According to r²SCAN+rVV10, a Hf atom (bonded to 12 C) of gaseous bis(cyclopentadienyl)dimethylhafnium (HfCp2Me2) (isolated molecule) has a shortest Hf-C bond distance of 2.24 Å and a maximum bond distance r<sub>max</sub>(Hf–C) of 2.53 Å.
According to r²SCAN+rVV10, a Hf atom (in C11H13Hf; bonded to 11 C, and to 2 O of the surface) of reacted HfCp2Me2 (split into C11H13Hf (on O) and CH3 (on Mo)) on Mo(110)-(2×1) with 0.5 ML of O in threefold hollow sites (coverage 0.89 per nm²) (remark: other products may be lower) has a shortest Hf-C bond distance of 2.29 Å, a maximum bond distance r<sub>max</sub>(Hf–C) of 2.60 Å, a length of the shortest bond from hafnium to surface oxygen of 2.24 Å, a longest Hf–O bond length to the surface of 2.35 Å and a Δz above the uppermost heavy atom of the adsorbate-free surface of 2.0 Å.